Calculations on a single cobalt adatom on Ru(0001) whose surface layer is a quarter Ni with RPBE (remark: the same calculation in r2SCAN+rVV10 missed its lab check on metal adatoms; the added element's arrangement is assumed) yield an adsorption energy from the free atom (negative if bound) of -3.557 eV.
Calculations on a single W adatom on monolayer WS2 with HSE06+D3(BJ)//r2SCAN+rVV10 (remark: the same calculation in r2SCAN+rVV10 missed its lab check on metal adatoms; the adatom is metastable, as it's lower once it enters or rearranges the surface) yield an adsorption energy from the free atom (negative if bound) of -1.567 eV.
Calculations on a single W atom adsorbed on W(110) with RPBE (remark: the same calculation in r2SCAN+rVV10 missed its lab check on metal adatoms) yield an adsorption energy from the free atom (negative if bound) of -6.520 eV.
Calculations on a single copper adatom on Ta(110) whose surface layer is a quarter Ni with r2SCAN+rVV10 (remark: this method missed its lab check on metal adatoms; the program warned about an electronic state; the slab's magnetism may be an artefact; the added element's arrangement is assumed) yield an adsorption energy from the free atom (negative if bound) of -3.993 eV.
Calculations on a single Mo adatom on monolayer MoTe2 with HSE06+D3(BJ)//r2SCAN+rVV10 (remark: the same calculation in r2SCAN+rVV10 missed its lab check on metal adatoms; the adatom is metastable, as it's lower once it enters or rearranges the surface; functionals disagree on its spin) yield an adsorption energy from the free atom (negative if bound) of -1.404 eV.
With rev-vdW-DF2, we obtain for a single Cu adatom on Si(111), with one F on each top Si atom (remark: the same calculation in r2SCAN+rVV10 missed its lab check on metal adatoms; the adatom is metastable, as it's lower once it enters or rearranges the surface; an idealized termination) an adsorption energy from the free atom (negative if bound) of -1.537 eV.
With PBEsol, we obtain for a single Cu adatom on one layer of pseudomorphic Cu on Rh(111) (remark: the same calculation in r2SCAN+rVV10 missed its lab check on metal adatoms; the added element's arrangement is assumed) an adsorption energy from the free atom (negative if bound) of -3.293 eV.
Calculations on Ru/Ti(0001) (single adatom, 1.5% biaxial compression) with r2SCAN+rVV10 (remark: this method missed its lab check on metal adatoms) yield an adsorption energy from the free atom (negative if bound) of -6.543 eV.
With r2SCAN+rVV10, we obtain for a Cu self-adatom on Cu(111) with 25 at.% Ge in the outermost layer (remark: this method missed its lab check on metal adatoms; the added element's arrangement is assumed) an adsorption energy from the free atom (negative if bound) of -2.871 eV.
With r2SCAN+rVV10, we obtain for a single Co adatom on Co(0001) with Zr in a quarter of its top layer (remark: this method missed its lab check on metal adatoms; the added element's arrangement is assumed) an adsorption energy from the free atom (negative if bound) of -4.402 eV.
Calculations on Ir_1 on Ni(111) with RPBE (remark: the same calculation in r2SCAN+rVV10 missed its lab check on metal adatoms) yield an adsorption energy from the free atom (negative if bound) of -4.507 eV.
With RPBE, we obtain for Mn_1 on Ag(111) (remark: the same calculation in r2SCAN+rVV10 missed its lab check on metal adatoms) an adsorption energy from the free atom (negative if bound) of -1.407 eV.
With PBEsol, we obtain for an Ir self-adatom on Ir(111) with 25 at.% In in the outermost layer (remark: the same calculation in r2SCAN+rVV10 missed its lab check on metal adatoms; the added element's arrangement is assumed) an adsorption energy from the free atom (negative if bound) of -6.135 eV.
With HSE06+D3(BJ)//r2SCAN+rVV10, we obtain for a single cobalt adatom supported on monolayer HfS2 in the 1T phase (remark: the same calculation in r2SCAN+rVV10 missed its lab check on metal adatoms) an adsorption energy from the free atom (negative if bound) of -2.586 eV.
With RPBE, we obtain for a single Cu adatom on Nb(1 ML, pseudomorphic)/Mo(110) (remark: the same calculation in r2SCAN+rVV10 missed its lab check on metal adatoms; the added element's arrangement is assumed) an adsorption energy from the free atom (negative if bound) of -3.047 eV.
With r2SCAN+rVV10, we obtain for a single Ru adatom on clean AlN(10-10) (remark: this method missed its lab check on metal adatoms; functionals disagree on its spin) an adsorption energy from the free atom (negative if bound) of -3.031 eV.